formula; space group; method; formation energy per atom [eV atom⁻¹]
BaPbTa2O6; P4/mmm; GGA-PBEsol; -2.55